Simulation summary

LDA gives the (100) FeCoNi surface (C2/m, #12) (film thickness 17.8 Å) a ⟨dNN⟩ of 2.390 angstrom, a slab thickness d between the centres of the outermost atoms of 15.85 angstrom and a min. internuclear distance of 2.355 angstrom.
r²SCAN predicts that the (110) LiPd2Sn surface (Fm-3m, #225) (film thickness 6.6 Å) has a ⟨dNN⟩ of 2.631 angstrom, a slab thickness d between the centres of the outermost atoms of 4.772 angstrom and a min. internuclear distance of 2.499 angstrom.
PBE predicts that the (010) polar orthorhombic zirconium oxide surface (film thickness 5.1 Å) has a ⟨dNN⟩ of 2.019 angstrom, a slab thickness d between the centres of the outermost atoms of 4.264 angstrom and a min. internuclear distance of 1.966 angstrom.
PBEsol predicts that the (001) PtSn4-type IrSn4 surface (film thickness 9.5 Å) has a ⟨dNN⟩ of 2.643 angstrom, a slab thickness d between the centres of the outermost atoms of 8.338 angstrom and a min. internuclear distance of 2.572 angstrom.
PBE predicts that the (010) FeNiB2 surface (Pmc2_1, #26) (film thickness 3.9 Å) (remark: doubtful) has a ⟨dNN⟩ of 1.864 angstrom, a slab thickness d between the centres of the outermost atoms of 2.646 angstrom and a min. internuclear distance of 1.714 angstrom.
r²SCAN gives the (001) ordered W0.5Mo0.5 surface (Imma, #74) (film thickness 8.9 Å) a ⟨dNN⟩ of 2.668 angstrom, a slab thickness d between the centres of the outermost atoms of 6.619 angstrom and a min. internuclear distance of 2.648 angstrom.
PBEsol predicts that the (0001) surface of corundum-type In2O3 (R-3c) (7.3 Å film) has a ⟨dNN⟩ of 2.064 angstrom, a slab thickness d between the centres of the outermost atoms of 4.899 angstrom and a min. internuclear distance of 1.988 angstrom.
PBE predicts that the (100) ordered Zr0.5Ti0.5Ge0.5Si1.5 surface (C2, #5) (film thickness 10.9 Å) has a ⟨dNN⟩ of 2.558 angstrom, a slab thickness d between the centres of the outermost atoms of 9.117 angstrom and a min. internuclear distance of 2.412 angstrom.
PBEsol gives the (100) ordered CsIn0.5Al0.5Br2Cl surface (I4/mmm, #139) (film thickness 7.9 Å) (remark: doubtful: the cells may differ in a second way, such as a distortion that only some of them made, so their differences needn't come from the stated change) a ⟨dNN⟩ of 2.653 angstrom, a slab thickness d between the centres of the outermost atoms of 8.201 angstrom and a min. internuclear distance of 2.172 angstrom.
r2SCAN+D3(BJ) predicts that a sheet of BiSbSe2Te (R3m) (2 layers) has a ⟨dNN⟩ of 2.898 angstrom, a thickness between the outermost atoms of 17.11 angstrom and a mean layer spacing of 9.918 angstrom.
PBE predicts that the (110) surface of Ti3NbN4 (P4/mmm) (4.3 Å film) has a ⟨dNN⟩ of 2.103 angstrom, a slab thickness d between the centres of the outermost atoms of 2.437 angstrom and a min. internuclear distance of 2.059 angstrom.
PBE gives the (110) CsCl-type nickel monoaluminide surface (film thickness 6.1 Å) a ⟨dNN⟩ of 2.464 angstrom, a slab thickness d between the centres of the outermost atoms of 4.274 angstrom and a min. internuclear distance of 2.417 angstrom.
r²SCAN gives the (0001) surface of LiZn3 (P63/mmc) (4.3 Å film) a ⟨dNN⟩ of 2.646 angstrom, a slab thickness d between the centres of the outermost atoms of 2.972 angstrom and a min. internuclear distance of 2.609 angstrom.
rev-vdW-DF2 predicts that an isolated sheet of gamma-gallium monoselenide (R3m, #160) (N = 3 layers) has a ⟨dNN⟩ of 2.469 angstrom, a thickness between the outermost atoms of 20.89 angstrom and a mean layer spacing of 8.040 angstrom.
PBEsol predicts that the (10-10) ordered Sc0.5Al0.5N surface (R-3m, #166) (film thickness 3.5 Å) has a ⟨dNN⟩ of 1.945 angstrom, a slab thickness d between the centres of the outermost atoms of 2.312 angstrom and a min. internuclear distance of 1.874 angstrom.
PBE predicts that the (010) GeCSi6 surface (Cm, #8) (film thickness 5.6 Å) has a ⟨dNN⟩ of 2.107 angstrom, a slab thickness d between the centres of the outermost atoms of 4.575 angstrom and a min. internuclear distance of 1.786 angstrom.
PBEsol gives the (100) surface plane of tetratantalum hafnium pentacarbide (HfTa4C5) (C2/m, #12) (film thickness 4.6 Å) a ⟨dNN⟩ of 2.042 angstrom, a slab thickness d between the centres of the outermost atoms of 3.493 angstrom and a min. internuclear distance of 1.989 angstrom.
PBE+D3(BJ) predicts that an isolated sheet of ordered W0.5Mo0.5Se2 (Pmma, #51) (N = 2 layers) has a ⟨dNN⟩ of 2.531 angstrom, a thickness between the outermost atoms of 9.751 angstrom and a mean layer spacing of 6.391 angstrom.
r²SCAN gives the (11-20) ordered In0.5Al0.5As0.5P0.5 surface (P3m1, #156) (film thickness 6.2 Å) a ⟨dNN⟩ of 2.407 angstrom, a slab thickness d between the centres of the outermost atoms of 4.526 angstrom and a min. internuclear distance of 2.302 angstrom.
PBE gives the (11-20) AuCuSn2 surface (P-3m1, #164) (film thickness 6.5 Å) a ⟨dNN⟩ of 2.692 angstrom, a slab thickness d between the centres of the outermost atoms of 4.303 angstrom and a min. internuclear distance of 2.648 angstrom.
r2SCAN+rVV10 gives an isolated sheet of lead dibromide (PbBr2) (P3m1, #156) (1 ML) a ⟨dNN⟩ of 3.042 angstrom, a thickness between the outermost atoms of 3.374 angstrom and a lattice parameter a of 4.385 angstrom.
PBEsol gives a slab model of the (010) surface of CrMnAs2 (about 12 Å thick, orientation given in the ordered crystal's axes, with iron in place of the outermost chromium) a ⟨dNN⟩ of 2.329 angstrom, a thickness between the outermost atoms of 10.62 angstrom and a substituent–host nearest-neighbor distance in the film of 2.252 angstrom.
PBE gives the (11-20) surface of rhombohedral Bi (R-3m) (4.6 Å film) a ⟨dNN⟩ of 3.071 angstrom, a slab thickness d between the centres of the outermost atoms of 1.925 angstrom and a min. internuclear distance of 3.071 angstrom.
PBEsol predicts that the (001) surface plane of tungsten digermanide (WGe2) (I4/mmm, #139) (film thickness 16.4 Å) has a ⟨dNN⟩ of 2.676 angstrom, a slab thickness d between the centres of the outermost atoms of 15.08 angstrom and a min. internuclear distance of 2.654 angstrom.
PBE+D3(BJ) gives an isolated sheet of SnMoS4 (Pmmn, #59) (1 ML) a ⟨dNN⟩ of 2.451 angstrom, a thickness between the outermost atoms of 3.139 angstrom, a lattice parameter a of 3.301 angstrom and a cell parameter along the b axis of 6.232 angstrom.
PBEsol gives the (100) AlNO4 surface (P2_1, #4) (film thickness 7.8 Å) a ⟨dNN⟩ of 1.413 angstrom, a slab thickness d between the centres of the outermost atoms of 6.442 angstrom and a min. internuclear distance of 1.239 angstrom.
PBE predicts that the (0001) RuIr2 surface (P-3m1, #164) (film thickness 6.7 Å) has a ⟨dNN⟩ of 2.654 angstrom, a slab thickness d between the centres of the outermost atoms of 4.279 angstrom and a min. internuclear distance of 2.654 angstrom.
PBEsol gives the (110) fluorite-type Al2Cu surface (film thickness 12.2 Å) a ⟨dNN⟩ of 2.479 angstrom, a slab thickness d between the centres of the outermost atoms of 10.15 angstrom and a min. internuclear distance of 2.478 angstrom.
PBE gives the (001) surface plane of vanadium(IV) oxide(R) (film thickness 5.7 Å) a ⟨dNN⟩ of 1.780 angstrom, a slab thickness d between the centres of the outermost atoms of 4.496 angstrom and a min. internuclear distance of 1.746 angstrom.
PBE predicts that the (110) TiVGe2Si2 surface (F222, #22) (film thickness 4.2 Å) has a ⟨dNN⟩ of 2.527 angstrom, a slab thickness d between the centres of the outermost atoms of 3.015 angstrom and a min. internuclear distance of 2.469 angstrom.
PBE predicts that the (11-20) α-sodium ferrite surface (R-3m, #166) (film thickness 4.6 Å) (remark: not the ground state) has a ⟨dNN⟩ of 1.992 angstrom, a slab thickness d between the centres of the outermost atoms of 3.305 angstrom and a min. internuclear distance of 1.848 angstrom.
PBE predicts that the (001) NbV2Si6 surface (C222, #21) (film thickness 12.9 Å) has a ⟨dNN⟩ of 2.504 angstrom, a slab thickness d between the centres of the outermost atoms of 10.96 angstrom and a min. internuclear distance of 2.446 angstrom.